[an independent-particle absorption spectrum (r2SCAN, shifted to HSE06's gap)] BaTa2O6 (P-31m), gap: HSE06, wavelength: 589, thickness: 500: Abbe number = 39.8